Compound  Space group  System  Method  Result
cubic CdS  No. 216  -0.75% biaxial strain in the (110) plane  PET-OMat-S (machine-learned potential)  E(ε) − E(0) 0.778 meV/atom; average in-plane normal stress (+ tensile, − compressive) -0.636 GPa
InNaO  No. 123  +1% biaxial strain in the (001) plane  PET-OMAD-S (machine-learned potential)  E(ε) − E(0) 0.966 meV/atom; average in-plane normal stress (+ tensile, − compressive) 0.913 GPa
W3MoO12  I4mm  -2.4% uniaxial strain along [110], other dimensions held  PET-OMAD-S (machine-learned potential)  E(ε) − E(0) 8.038 meV/atom; σ (uniaxial, tension positive) -7.742 GPa
GeSi2  No. 164  +1.2% uniaxial strain along [1-100]  Tersoff (force field)  E(ε) − E(0) 1.338 meV/atom; σ (uniaxial, tension positive) 1.718 GPa
Sn2SSe  Pmm2  +1% biaxial strain in the (001) plane  DFT (PBE)  E(ε) − E(0) 1.317 meV/atom; average in-plane normal stress (+ tensile, − compressive) 0.849 GPa
t-Te  -  -1.5% uniaxial strain along [1-100]  PBE+D3(BJ)  E(ε) − E(0) 0.741 meV/atom; σ (uniaxial, tension positive) -0.487 GPa
GeNiSi  No. 216  -1% biaxial strain in the (001) plane  PET-MAD-S 1.6 (machine-learned potential)  E(ε) − E(0) 1.864 meV/atom; average in-plane normal stress (+ tensile, − compressive) -2.108 GPa
NiAl7  No. 12  -0.75% biaxial strain in the (001) plane  DFT (r2SCAN)  E(ε) − E(0) 0.942 meV/atom; average in-plane normal stress (+ tensile, − compressive) -1.533 GPa
CdHgSTe  No. 25  +2% biaxial strain in the (001) plane  PBE+D4  E(ε) − E(0) 2.743 meV/atom; average in-plane normal stress (+ tensile, − compressive) 0.697 GPa
GeSi3C3Sn  P3m1  +3% biaxial strain in the (0001) plane, other dimensions held  GFN1-xTB (tight binding)  E(ε) − E(0) 22.81 meV/atom; average in-plane normal stress (+ tensile, − compressive) 8.280 GPa
ScGa2AlO6  No. 8  -1.5% biaxial strain in the (100) plane  MACE-MPA-0 (machine-learned potential)  E(ε) − E(0) 3.403 meV/atom; average in-plane normal stress (+ tensile, − compressive) -3.417 GPa
WMo3Ru12  No. 25  -3% uniaxial strain along [001], other dimensions held  PET-OMat-S (machine-learned potential)  E(ε) − E(0) 16.18 meV/atom; σ (uniaxial, tension positive) -13.87 GPa
Pb6ZnSe7  No. 166  +1.2% uniaxial strain along [0001]  DFT (PBEsol)  E(ε) − E(0) 0.588 meV/atom; σ (uniaxial, tension positive) 0.570 GPa
PtPdSi2  Pmn21  -1% biaxial strain in the (001) plane  SevenNet-0 (machine-learned potential)  E(ε) − E(0) 1.181 meV/atom; average in-plane normal stress (+ tensile, − compressive) -1.242 GPa
Cu2GaAlO4  No. 164  +1% biaxial strain in the (0001) plane  SevenNet-l3i5 (machine-learned potential)  E(ε) − E(0) 1.813 meV/atom; average in-plane normal stress (+ tensile, − compressive) 2.654 GPa
Pb2SnTiO6  No. 99  +1% biaxial strain in the (001) plane  DFT (PBEsol)  E(ε) − E(0) 1.933 meV/atom; average in-plane normal stress (+ tensile, − compressive) 2.369 GPa